substrate-free HfO$_2$ film 6 cation layers thick, cut parallel to the (110) plane of the monoclinic P21/c crystal, uncovered surfaces
functional: HSE06 on r²SCAN+rVV10 geometries
remark: this method missed its lab check; the k-mesh can miss a band edge
IP (bulk VBM, average of both sides): 6.84 eV

a free-standing (100) film of 8 cation layers cut from tetragonal (P42/nmc) ZrO2, indexed on a 3.6 × 3.6 × 5.2 Å cell, with 1 HF taken up on each face per 37 Å² cell
functional: r²SCAN+rVV10
remark: the same calculation in HSE06 missed its lab check; sensitive to the arrangement of H; the k-mesh can miss a band edge
IP (bulk VBM, average of both sides): 7.69 eV

isolated slab with 8 metal-atom layers built from bulk P42/nmc Hf$_{0.5}$Zr$_{0.5}$O$_2$ in the (112) orientation, Miller indices referred to a 3.6 × 3.6 × 5.2 Å cell, alternating Hf and Zr planes, 1 O each replaced by 2 Cl per surface per 37 Å² cell
functional: r²SCAN+rVV10
remark: not checked against measurements; the film left that phase as it relaxed, and what it became depends on the search; the k-mesh can miss a band edge
E$_{vac}$ − E$_{VBM}$ averaged over both surfaces: 8.38 eV
χ (mean of both faces): 4.33 eV
calculated E$_{gap}$ (counting any surface states): 4.05 eV